Simulation summary

r2SCAN+SOC run on Co2Pt [P-3m1] finished: calculated band gap = 0.00 eV
r²SCAN run on ScYSe3 [P21/m] finished: calculated band gap = 1.37 eV
HSE run on Ti3C2 [P-3m1] finished: calculated band gap = 0.00 eV
HSE run on MgCu5 [P-62m] finished: calculated band gap = 0.00 eV